Computed values

PBEsol run on CO2 in C2, -3% biaxial strain in the (001) plane finished: E_strain = 15.35 meV per atom, mean biaxial stress (tension positive) = -9.159 GPa
PBEsol+D3 run on 2H-silicon carbide in P6_3mc, uniaxial strain ε = +1% along [11-20] finished: E_strain = 1.321 meV per atom, stress along the uniaxial loading direction (positive for tension) = 4.671 GPa